Computed values

| compound | symmetry | system | method | remark | result | expt. |
|---|---|---|---|---|---|---|
| CsKRb<sub>2</sub>Mg<sub>4</sub>Sb<sub>4</sub> | I4mm | - | DFT (PBEsol) | - | effective mass of electrons 0.28 m_e | - |
| MgSn5Te6 | C2/m | - | hybrid DFT (HSE06) | doubtful: it includes the strain energy of another functional's geometry | formation enthalpy -0.38 eV atom⁻¹ | - |
| Ga<sub>3</sub>AlN<sub>2</sub>P<sub>2</sub> | P3m1 | - | PET-OMat-S (machine-learned potential) | - | formation enthalpy -0.31 eV atom⁻¹ | - |
| AuInSn | F-43m | - | DFT (r2SCAN) | - | lattice parameter a 6.638 Å; mass density 9.776 g/cm³; average nearest-neighbor distance 2.874 Å; shortest Au nearest-neighbor distance 2.874 Å | - |
| InB<sub>5</sub>Sb<sub>6</sub> | P3m1 | - | DFT (PBEsol) | without LO-TO splitting | highest optical phonon frequency at Γ 610 cm-1 | - |
| CuPbAsO4 | P-1 | - | r²SCAN+rVV10 | - | average volume per atom 14.7 Å3/atom | - |
| SrCu<sub>2</sub> | Fd-3m | - | DFT (PBEsol) | without LO-TO splitting | highest optical phonon frequency at Γ 149 cm-1 | - |
| Ta<sub>2</sub>O<sub>5</sub> (tantalum pentoxide) | Cmmm | 9 GPa | DFT (r2SCAN) | - | theoretical energy band gap 2.77 eV | Ta2O5 (phase not stated) at ambient pressure: band gap 4.0 eV (approximate) |